Calculated properties

PBE0-D3(BJ) predicts that the gas-phase reaction Pt(CH2CHCH2)2 → Pt + CH2CHCH2CH2CHCH2 (remark: not checked against measurements; spin-orbit coupling is treated only roughly; a ground state's spin is unsure) has a reaction enthalpy at 298 K of 365.3 kJ mol⁻¹ and an entropy of reaction at 298 K and 1 bar of 172 J/(mol K). r2SCAN molecular dynamics predicts that the recoil ejection of Ge from the surface of bare p(2×2)-reconstructed Si$_{0.5}$Ge$_{0.5}$(100) surface with buckled dimers (kick along the outward normal to the Ge atom, which has 2 Ge-Ge and 1 Ge-Si bonds to the surface and is outermost, 1.22 nm² cell at 0 K, one trajectory after a recoil of 7.518 eV) has a potential energy gained by the system at time 131.34 fs of 5.85 eV and a potential energy gained by the system at time 171.09 fs of 6.13 eV.